ordered W0.8Mo0.2 in C2/m, No. 12 by BLYP → mean atomic volume 16.6 Å³ per atom
MnP-type platinum monogermanide, +0.75% biaxial strain in the (001) plane by rSCAN → calculated band gap E_g 0.00 eV [experiment: unstrained PtGe (B31, Pnma): band gap = 0 eV (a metal, no gap)]
L12 trinickel aluminide, at 8 GPa by DFT (LDA) (remark: doubtful: the smearing may have much effect on the result) → magnetic moment per atom 0.00 μ_B/atom [experiment: Ni3Al (Pm-3m) at ambient pressure: saturation moment per atom = 0.0563 μB (magnetization measurement)]
BeZnTe2 in P3m1 by DFT-PBEsol (remark: without LO-TO splitting) → highest-frequency Γ mode without LO–TO splitting 462 1/cm